First-principles data

Task: estimate the HSE06 on r2SCAN geometries result for an O atom (bonded to 2 In and 2 Zn; 3.46 Å from the defect) at interstitial H (charge +1; as a hydroxyl; nearest metals Zn at 2.4 Å, Ga at 2.5 Å, Ga at 2.6 Å, In at 2.8 Å and In at 3.0 Å) in underdense amorphous InGaZnO₄ of density 4.75 g/cm³ (remark: such values missed their lab check; a learned potential made the glass; includes a lasting rearrangement of the glass).
Answer: quadrupole coupling C_Q of ¹⁷O 2.27 MHz